Compound & Symmetry & Case & Functional & Result \\
\hline
rhombohedral lead tin iodide (PbSnI$_{4}$) & No. 166 & - & PET-OMat-S+D3(BJ) (machine-learned potential) & formation energy per atom -0.89 eV/atom \\
tetragonal calcium cobalt arsenide (CaCo$_{2}$As$_{2}$) & No. 139 & (101) slab, 11.2 Å film & DFT-PBE & γ$_{surf}$ 1.00 J/m^2 \\